Computed values

## model native CuO_x surface (Cu2O(100), 5.6 bridge-bonded OH per nm²) relative to a model SiOCH surface (methylated amorphous SiO2, 2.8 Si-CH3 and 1.4 OH per nm²), initial uptake of bis(ethylcyclopentadienyl)ruthenium after the inhibitor acetylacetone (enol) (100 Pa; a layer with a one-molecule gap in each cell wherever it stays), precursor at 10 Pa
transition-state theory on r2SCAN+rVV10 (no better than guessing on published processes) results
remark: this method missed its lab check on sticking probabilities; first steps on ideal surfaces, not a film's selectivity; one patch of a glass that a learned potential made; the slab may have a lower form; this approach missed its lab check on selectivity; uptake on SiOCH may be too high; uptake on oxidised Cu may be too low
log10 of the uptake rate on oxidised Cu over that on SiOCH at 250 °C: 7.9
log10 of the uptake rate on oxidised Cu over that on SiOCH at 350 °C: 5.8